Q: What does PBEsol ΔSCF on r2SCAN+rVV10 geometries give for a Cl atom (in Cl2Nb; bonded to Nb, and to W of the surface; one of 2 alike) of reacted NbCl5 (split into Cl2Nb (on W) and 3 × Cl (on W)) on clean W(110) surface (coverage 0.88 per nm²) (remark: not checked against measurements; other products may be lower)?
A: The ΔE<sub>B</sub>(Cl 2p3/2) + Φ(adsorbate-free surface), relative to the average over 5 Cl bonded to Nb in gaseous NbCl<sub>5</sub> is -1.77 eV.

Task: estimate the PBEsol ΔSCF on r2SCAN+rVV10 geometries result for a Cl atom (bonded to Ta of the surface; one of 3 alike) of reacted SnCl4 (split into Cl2Sn (on Ta) and 2 × Cl (on Ta)) on uncovered, distorted (100) face of TaN in its cubic phase (coverage 0.65 per nm²) (remark: not checked against measurements; the thin slab distorts; the surface is metastable, as it has a lower form; the slab is probably too thin, so it may be 0.4 eV off; other products may be lower).
Answer: Cl 2p3/2 binding energy shift relative to Cl bonded to Sn in gas-phase SnCl<sub>4</sub> (work function of the adsorbate-free surface added) -4.22 eV